crystal	space group	system	theory	remark	theoretical electronic band gap [eV]
Sc₆SeTe₈	P3m1, #156	+2% biaxial strain in the (0001) plane	revPBE0	-	1.87
Tl₂SeCl₄Br₂	I4/mmm, #139	+3% biaxial strain in the (001) plane	SCAN	-	2.45
NbMoIr₂Co₄	Amm2, #38	-	PBEsol	-	0.00
Al₃BN₃Sb	Amm2, #38	-	HSE06	-	0.00
Y₂O₂Te	I4/mmm, #139	-1% biaxial strain in the (110) plane	DD-PBE0	-	1.88
RbNbO₃	R3m, #160	on the lattice of KNbO3	MN15	-	5.40
Nb2S3Te	-	sheet, -0.8% uniaxial strain along a shortest lattice vector	HSE06	-	0.00
KInTe	Cmcm, #63	-	r2SCAN	doubtful: so small a gap may close between the k-points	0.06
SiPH6F	R3m	-	HSE06+D3	-	6.31
MgLu₂B₆	P6/mmm, #191	P6/mmm order with 67% unlike pairs	mTASK	-	0.00
ZnPbHg₆S₈	Pm, #6	-	HSE06	-	0.90
Ti6Ga2P	P-62m	-	PBEsol	-	0.00
ordered HgSe₀.₆Te₀.₄	Imm2, #44	at 4 GPa	r2SCAN	-	0.00
Te₂SeSO₈	Cm, #8	-0.5% uniaxial strain along [010]	HSE06	-	4.23
CsHgScCl6	P312	-	evGW@r²SCAN	-	6.28
CoIrSi	P63/mmc	on the lattice of CoNiSi	PBEsol	-	0.00
Pb₂CdO₂I₂	C2/m, #12	-	HSE06	-	3.04
Pd3Ni3Ag2AuSn6	R3	-	optPBE-vdW	-	0.00
CO₂	P4₂/mnm, #136	at 2 GPa	HSE06	-	8.50
NaNbWO₆	P4̄2₁m, #113	+1% biaxial strain in the (001) plane, other dimensions held	DD-RSH-CAM	-	4.94
Ag₂MgSnS₄	Ama2, #40	-	PBEsol	-	0.25
Ca2MgSO6	Fm-3m	-	LDA	-	3.31
ZrOTe	P6₃mc, #186	-	HSE06+D3(BJ)	-	0.00
YHCl2	P63/mmc	+0.5% uniaxial strain along [1-100]	r²SCAN+D3(BJ)	-	4.67